- cubic K2NaAlF6 (dipotassium sodium hexafluoroaluminate) in Fm-3m, No. 225, (110) slab, 5.7 Å thick layer: r²SCAN average nearest-neighbor distance ⟨d_NN⟩ 2.001 angstrom, film thickness measured between the outermost atomic centers 4.950 angstrom, minimum nearest-neighbour distance 1.753 angstrom
- tetragonal WTiO4 (tungsten titanium oxide) in I-4m2, No. 119, (100) slab, 5.8 Å thick layer: PBEsol average nearest-neighbor distance ⟨d_NN⟩ 1.860 angstrom, film thickness measured between the outermost atomic centers 5.851 angstrom, minimum nearest-neighbour distance 1.734 angstrom
- NbWS4 in Cm, sheet, 2 layers: r2SCAN+D3(BJ) average nearest-neighbor distance ⟨d_NN⟩ 2.417 angstrom, thickness between the outermost atoms 9.185 angstrom, average spacing between adjacent layers 6.055 angstrom
- tetragonal Mg2CdZnO4 (magnesium cadmium zinc oxide) in P4mm, No. 99, (110) slab, 4.4 Å thick layer: PBEsol average nearest-neighbor distance ⟨d_NN⟩ 2.098 angstrom, film thickness measured between the outermost atomic centers 2.471 angstrom, minimum nearest-neighbour distance 2.055 angstrom
- Ta2O5, (010) film, about 13 Å thick, with Se for the outermost O: PBEsol (remark: doubtful: the cell's symmetry or starting geometry may have kept it from a lower structure) average nearest-neighbor distance ⟨d_NN⟩ 2.108 angstrom, thickness between the outermost atoms 13.70 angstrom, separation between a replacement atom and the closest atom in the rest of the thin film 2.558 angstrom
- half-Heusler NiMnAs(110) surface, 10.0 Å thick layer: PBE average nearest-neighbor distance ⟨d_NN⟩ 2.401 angstrom, film thickness measured between the outermost atomic centers 7.979 angstrom, minimum nearest-neighbour distance 2.353 angstrom
- W2Mo3, (100) film, about 13 Å thick ({211} on the underlying cubic axes), with Nb for the outermost Mo: PBEsol average nearest-neighbor distance ⟨d_NN⟩ 2.661 angstrom, thickness between the outermost atoms 11.38 angstrom, separation between a replacement atom and the closest atom in the rest of the thin film 2.594 angstrom
- rhombohedral Al4P2AsSb(11-20) surface in R3m, No. 160, 8.0 Å thick layer: PBEsol average nearest-neighbor distance ⟨d_NN⟩ 2.394 angstrom, film thickness measured between the outermost atomic centers 7.324 angstrom, minimum nearest-neighbour distance 2.329 angstrom